r²SCAN gives one phosphorus atom captured by a single vacancy in copper (space group Fm-3m) (phosphorus with 12 Cu in its first coordination shell) (remark: not checked against measurements) an E_b of interstitial P to the vacancy (no ZPE, E_b > 0 for attraction) of 3.48 eV and a ZPE-corrected binding energy of interstitial phosphorus to the vacancy (positive for attraction) of 3.52 eV. PBEsol on rescaled r2SCAN geometries predicts that P trapped at a vacancy of Ir in IrAl (space group Pm-3m) (P next to 8 Al and 6 Ir) (remark: not checked against measurements; the real crystal is probably full of vacancies, unlike this ideal one; the small cell strains the interstitial, raising its energy) has an E_b of interstitial P to the vacancy (no ZPE, E_b > 0 for attraction) of 4.03 eV and a vacancy trap binding energy for the phosphorus interstitial (attraction positive, r2SCAN ZPVE included) of 4.08 eV. r2SCAN+rVV10 on rescaled r2SCAN geometries predicts that P bound to the Al vacancy in scandium trialuminide (space group Pm-3m) (P adjacent to 4 Sc and 8 Al) (remark: not checked against measurements) has an E_b of interstitial P to the vacancy (no ZPE, E_b > 0 for attraction) of 3.13 eV and a vacancy trap binding energy for the phosphorus interstitial (attraction positive, r2SCAN ZPVE included) of 3.15 eV.